Simulation summary

Calculations on tetragonal U$_{3}$Pt$_{7}$ in I4/mmm, tetragonal with r²SCAN yield a largest atomic moment of 1.93 μB, a magnetisation of 0.00 T, a size of the spin polarisation at Fermi level of 0.0 % and a lead of parallel spins over the best other order of -36 meV per magnetic atom.

With r2SCAN+U, we obtain for triclinic Cs$_{13}$Fe$_{4}$O$_{17}$ in P1, triclinic (remark: the magnetic order is undecided) a largest atomic moment of 2.35 μB, a magnetisation of 0.16 T and a lead of parallel spins over the best other order of 0.0 meV per magnetic atom.

With r2SCAN+U, we obtain for tetragonal Cs$_{2}$MnBr$_{2}$Cl$_{4}$ in I4/mmm, tetragonal a largest atomic moment of 3.28 μB, a magnetisation of 0.00 T and a lead of parallel spins over the best other order of -3 meV per magnetic atom.

With r2SCAN+rVV10, we obtain for Gd3Mn7Bi10 in R-3m (remark: the magnetic order is undecided) a largest atomic moment of 7.10 μB, a magnetisation of 1.08 T, a size of the spin polarisation at Fermi level of 42 % and a lead of parallel spins over the best other order of 1 meV per magnetic atom.

Calculations on trigonal Mn$_{2}$ZnAl$_{2}$P$_{4}$ in P3m1, trigonal with r2SCAN+rVV10 yield a largest atomic moment of 3.72 μB, a magnetisation of 0.00 T and a lead of parallel spins over the best other order of -348.1 meV per magnetic atom.

Calculations on monoclinic Y$_{2}$CuGe$_{2}$ in C2/m, monoclinic with r²SCAN (remark: the magnetic order is undecided) yield a largest atomic moment of 0.17 μB, a magnetisation of 0.07 T and a size of the spin polarisation at Fermi level of 38 %.

With r2SCAN+rVV10, we obtain for ReI2Cl2 in Fdd2 a largest atomic moment of 1.55 μB, a magnetisation of 0.00 T and a lead of parallel spins over the best other order of -36 meV per magnetic atom.

With r2SCAN+rVV10, we obtain for hexagonal Mo(OH)$_{3}$ in P-6, hexagonal a largest atomic moment of 1.47 μB and a magnetisation of 0.00 T.